DFT results

According to DFT (r2SCAN), Bi substituting for As at the As-core 60° perfect dislocation in gallium arsenide (GaAs) (space group F-43m, no. 216) (Burgers vector 1/2⟨110⟩, line along ⟨110⟩, glide plane (111), core structure: glide set, with a 5/7 ring and a single period, one defect per 16.0 Å of line) (remark: not checked against measurements) has a charge transition level ε(+2/0) at the dislocation core, relative to the bulk VBM of 0.22 eV.